Computed values

With vdW-DF2, we obtain for a ZnAl2Se4(101) slab (I-42m) (film thickness 4.9 Å) an electron affinity of 5.17 eV.